Simulation summary

## Na2CrO4 (#63), substitutional nitrogen on the oxygen site (N(O)) (3-fold site), 4.17% N substitution
r2SCAN results
remark: doubtful
relative change in mean atomic volume: 0.512 %